Calculated properties

amorphous In-Zn oxide (In:Zn = 1:3), O atom (bonded to 3 In and 1 Zn; to 3 In and 2 Zn without the defect; 3.04 Å from the defect) at interstitial H (charge +1; as a hydroxyl; nearest metals Zn at 2.4 Å, Zn at 2.4 Å, Zn at 2.5 Å, Zn at 2.9 Å and Zn at 2.9 Å); r²SCAN (remark: such values missed their lab check; a learned potential made the glass); C_Q(¹⁷O): 4.43 MHz; EFG asymmetry parameter η: 0.54
C7H6O2 in water, singlet, protonated at carboxyl O; ligand, in any protonation state: benzoate; ωB97M-V/SMD//B3LYP-D4 with no outer waters; charge of the most negative donor atom in the intrinsic atomic orbital basis: -0.60 e; highest IAO charge on any H atom: 0.432 e
SiN* → N* + Si* on Al/Ir-terminated IrAl(110); optB88-vdW//rev-vdW-DF2 (remark: not checked against measurements); energy of reaction with all species adsorbed separately: 0.23 eV
β-Si3N4(0001) with 6.0 Si-H and 6.0 NH per nm², reaction Si-H* + HfCl4 → Si-Cl* + HfHCl3, 1.50 nm² cell, gas at 10 Pa; transition-state theory on r2SCAN+rVV10 (remark: this method missed its lab check on sticking probabilities); log10 of the net rate per site in s⁻¹ at 150 °C, ignoring competing reactions: -13.2; log10 of the net rate per site in s⁻¹ at 250 °C, ignoring competing reactions: -10.9; log10 of the net rate per site in s⁻¹ at 350 °C, ignoring competing reactions: -9.3; log10 of the net rate per site in s⁻¹ at 450 °C, ignoring competing reactions: -8.1
Mo(CO)6 adsorbate on the clean (110) face of rutile-structured TiO2, 0.87 intact molecules per nm²; r2SCAN+rVV10; adsorption-induced deformation energy of the surface: 0.06 eV; adsorbate contribution to the deformation energy: 0.11 eV; adsorbate-surface interaction energy relative to the deformed fragments: -1.06 eV; non-local van der Waals contribution to the adsorption energy: -0.54 eV
single-silanol-terminated (101) surface of α-cristobalite SiO2 with a hydroxyl density of 4.9 nm⁻², etch step (*O)2(*S)SiF + HF(g) + H2O(g) → (*O)2SiF2 + *SH + H2O(g) (HF breaking the Si-S back bond, with H2O as the proton's relay; S in place of one of the site's O neighbours), lateral cell size: 1.63 nm²; HSE06-D3(BJ)//r2SCAN+rVV10; theoretical HOMO–LUMO gap of the thin slab before the step, including surface states: 6.44 eV; slab HOMO energy vs. vacuum before the reaction step: -7.88 eV; E_LUMO (slab, before reaction, vs. vacuum): -1.44 eV; theoretical transition-state bandgap of the thin slab with surface states: 6.78 eV; theoretical band gap E_g of the thin slab after reaction (surface states included, any gas-phase product removed): 6.42 eV; top of the slab's occupied states relative to vacuum at the end of the step, with any evolved gas removed: -7.83 eV
wurtzite Al0.75Sc0.25N with Si on 12.5% of the cation sites and compensating vacancies on 4.17% of the cation sites, stress-free, one quasi-random Al28Sc12Si6N48 cell; r2SCAN+rVV10 (remark: not checked against measurements); a-axis lattice parameter: 3.223 angstrom; c-axis lattice parameter: 4.915 angstrom
low-density amorphous structure of InGaZnO4 at 5.53 grams per cubic centimetre, O atom (bonded to 1 In, 1 Ga and 2 Zn at 1.93 to 2.24 Å), sample 3, generated by quenching, no defect introduced; HSE06 on r2SCAN geometries (remark: such values missed their lab check; a learned potential made the glass); C_Q(¹⁷O): -2.79 MHz
antipolar orthorhombic (Pbca) Hf0.5Zr0.5O2 with Cd on 6.25% of the cation sites and compensating vacancies on 3.12% of the O sites, stress-free, one quasi-random Hf15Zr15Cd2O62 cell; GGA-PBEsol (remark: not checked against measurements); relative energy (polar Pca2_1 phase = 0): -16.7 meV per formula unit
Mg-Zr co-doped wurtzite AlN with 25% Mg and 25% Zr on the cation sites, zero pressure, one Al24Mg12Zr12N48 SQS; GGA-PBEsol (remark: not checked against measurements); a-axis lattice parameter: 3.342 angstrom; c-axis lattice parameter: 4.968 angstrom
bond scission of adsorbed Ti(CH3)Cl that gives TiCl* and CH3* on Si-terminated C54-type TiSi2(111); harmonic transition-state theory on RPBE//rev-vdW-DF2; log10 of the forward rate coefficient in s⁻¹ at 200 °C: 13.0; log10 of the forward rate coefficient in s⁻¹ at 300 °C: 13.0; log10 of the forward rate coefficient in s⁻¹ at 400 °C: 13.0; log10 of the site-normalized backward rate constant in s⁻¹ at unit coverages, 300 °C: 9.0
zinc-blende-type GaN alloyed with Mg and Ta at cation fractions of 33.3% and 16.7%, respectively, zero pressure, one Ga24Mg16Ta8N48 SQS; r2SCAN+rVV10 (remark: not checked against measurements); a-axis lattice parameter: 4.618 angstrom
loss of H⁺ and H2O from [Ga(C2HO4)(H2O)5]²⁺ to give [Ga(C2O4)(H2O)4]⁺ in aqueous solution, ligand, in any protonation state: oxalate; ωB97M-V/SMD//B3LYP-D4 with 12 explicit outer waters plus a DLPNO-CCSD(T) correction found without them (remark: the same calculation in ωB97M-V/SMD missed its lab check; the method's mean absolute error on like measurements is 1.9 log units); pKa (25 °C): -5.3
Al(C2H5)3(ads) on θ-CuAl2(001) (Al-term., 4.1 C2H5/nm² preadsorbed), periodic surface cell of 1.46 square nanometres; rev-vdW-DF2 (remark: this method missed its lab check on clean surfaces; the surface itself rearranges); adsorption energy E_ads (negative = bound): -0.64 eV
germanium (Ge) in Fd-3m, Cu_i at the (111) ESF, defect charge of +1; HSE06 on r2SCAN geometries (VASP) (remark: not checked against measurements); segregation energy at the most favorable site in or next to the fault (negative if bound): -0.062 eV
gas-phase dissociative ionization e⁻ + InH(OtBu) → InH + OtBu⁺ (rearranged) + 2 e⁻; r2SCAN-D4//ωB97X-D3(BJ) (remark: not checked against measurements); thermochemical onset at 0 K: 7.94 eV
amorphous 5:1:6 indium-gallium-zinc oxide, H atom (neighbours Zn at 1.60 Å (which has 3 O), Zn at 1.71 Å (4 O); nearest O at 2.40 and 2.81 Å) at interstitial H (charge -1; as H on metal; nearest metals Zn at 1.6 Å, Zn at 1.7 Å, In at 2.7 Å, In at 3.4 Å and Ga at 3.6 Å); LAK on r2SCAN geometries (remark: such values missed their lab check, which had only other elements; a learned potential made the glass; usually not the lowest form at this charge; includes a lasting rearrangement of the glass); C_Q (e²qQ/h) of ²H: 0.052 MHz; EFG asymmetry parameter η: 0.85
gas-phase ligand exchange ScCp3 + Al(CH3)3 → Sc(CH3)Cp2 + Al(CH3)2Cp; PW6B95-D3(BJ)//ωB97X-D3(BJ) (remark: not checked against measurements); ΔH of reaction at 298 K: 58.1 kJ mol⁻¹
copper (Cu) in Fm-3m, brittle cleavage along a (111) sheet of Pd solutes occupying Cu lattice sites, 4.52 Pd atoms/nm² (1 per 4 primitive surface cells), charge-neutral supercell, cleaved between atomic layers 2.06 Å apart; RPBE on rescaled r2SCAN geometries (remark: not checked against measurements); W_sep(with Pd) − W_sep(pure) per Pd atom for rigid cleavage: -0.07 eV; critical stress σ_c for rigid cleavage, estimated at the r²SCAN peak-stress opening: 17.4 GPa; estimated change in peak cohesive stress (σ_max − σ_max,pure)/σ_max,pure at the r2SCAN peak-traction opening: 0.4 %
the gas-phase dissociation MoSF⁻ → MoF⁻ + S; ωB97M-V//ωB97X-D3(BJ) (remark: not checked against measurements; a ground state's spin is unsure); dissociation energy at 0 K: 5.28 eV
gas-phase adduct of TaBr5 with N2H4 preceding protonolysis to Ta(NH2NH)Br4 and HBr, spin multiplicity 1; PW6B95-D3(BJ)//ωB97X-D3(BJ) (remark: not checked against measurements); ΔH(298 K) relative to separated reactants: -119.7 kJ mol⁻¹
splitting of a free RuO2H molecule into neutral RuO2 and H fragments; PBE0-D3(BJ)//ωB97X-D3(BJ) (remark: not checked against measurements); energy required to break the bond at T = 0 K: 2.61 eV
bare TiN(100), dicarbonyl(methylcyclopentadienyl)(nitrosyl)molybdenum adsorbed on a full inhibitor layer of bis(dimethylamino)dimethylsilane (bound by SiMe2(NMe2)2 → SiC4H12N* + C2H6N*; 1.1 per nm²), 1.78 nm² cell; r2SCAN+rVV10 (remark: not checked against measurements; it binds more strongly between the inhibitors); molecular adsorption energy, E(surface + molecule) − E(surface) − E(molecule): -1.49 eV
bare Al(110) following chlorine adsorption, 2.2 × 10¹⁴ cm⁻² Cl added, in-plane supercell area: 0.90 nm2; RPBE//r2SCAN+rVV10 (remark: r2SCAN+rVV10 missed its lab check on level shifts); work function: 4.96 eV; work function shift with respect to the unmodified surface: 0.93 eV